DFT results

Calculations on a bismuth-for-sulfur substitution (BiS) (site 2 of 6) in rhombohedral Hg2S6TeZn5 in R3m (1 out of 18) with HISS yield a calculated maximum gap around the Fermi energy of 0.386 eV and a calculated electronic gap between occupied and empty levels of 0.000 eV.
Calculations on stannite Cu2GeS4Zn in I-42m with DD-r²SCANH yield a calculated maximum gap around the Fermi energy of 1.504 eV and a calculated electronic gap between occupied and empty levels of 1.504 eV. When it is measured, the band gap is 2.25 eV (stannite, 300 K, direct).
With DD-RSH-CAM, we obtain for a manganese-for-rhodium substitution (MnRh) in rhombohedral F6InRh in R-3 (1 out of 4) (remark: doubtful) a calculated maximum gap around the Fermi energy of 6.698 eV and a total magnetization of the cell of 4 Bohr magnetons.
Calculations on an arsenic-for-selenium substitution (AsSe) in a sheet of SbScSeTe2 (1 out of 4) with DFT (PBEsol) yield a calculated maximum gap around the Fermi energy of 0.677 eV and a calculated electronic gap between occupied and empty levels of 0.000 eV.
Calculations on monoclinic ordered Pb3CdSe0.5Te3.5 in Pm with hybrid DFT (HSE06) yield a calculated maximum gap around the Fermi energy of 0.812 eV and a calculated electronic gap between occupied and empty levels of 0.812 eV.
Calculations on the neutral potassium self-interstitial (K_i) in hexagonal CuKTe in P-6m2 (24-atom supercell) with r²SCAN+rVV10 yield a calculated maximum gap around the Fermi energy of 0.595 eV and a calculated electronic gap between occupied and empty levels of 0.000 eV.
Calculations on a silicon-for-aluminum substitution (SiAl) (site 1 of 2) in monoclinic ordered Sc0.375In0.25Al0.375N in P2/m (1 out of 6) with hybrid DFT (HSE06) yield a calculated maximum gap around the Fermi energy of 2.615 eV and a calculated electronic gap between occupied and empty levels of 0.000 eV.
Calculations on rhombohedral ordered Sc0.5Al0.5N in R3m with hybrid DFT (HSE06) yield a calculated maximum gap around the Fermi energy of 3.928 eV and a calculated electronic gap between occupied and empty levels of 3.928 eV.